| formula | symmetry | system | method | calculated widest DOS gap near the Fermi level EF [eV] | total spin magnetic moment of the cell [Bohr magnetons] | maximum site-projected spin moment [Bohr magnetons] |
|---|---|---|---|---|---|---|
| Sr8AuP5 | I-4 | Se-on-P substitution (site 2 of 2), 1 in 10 | B1WC | 1.071 | 1 | 0.050 |